First-principles data

formula & case & method & remark & in-plane IR intensity per cell (x + y) [km/mol] \\
\hline
amorphous SiO$_2$ surface with 4.1 OH groups per nm² & band of the O-H stretch of weakly hydrogen-bonded OH bonded to Hf and Si (one mode per cell) at the reacting site after the step O-H* + O-Hf(OH)3* → (O)2Hf(OH)2* + H2O (earlier: HfCl4 binds at O-H and loses Cl as HCl, then H2O replaces the grafted group's Cl with OH, releasing HCl (three times)), cell area 1.5 nm² & PBEsol & not checked against measurements; one small patch, and a learned potential made the glass; the product may have lower forms; rough, from few k-points & 340 \\